DFT results

Q: What does RPA@r2SCAN give for HfZrN (P2/m)?
A: The energy of mixing from Hf2N and Zr2N in the P-3m1 structure is -1.246 meV/atom.